Crystal & Symmetry & System & Functional & Surface formation energy [J m⁻²] \\
\hline
RuNiGeSi(100) surface & P21 & 9.4 Å film & PET-OMat-S (machine-learned potential) & 1.45 \\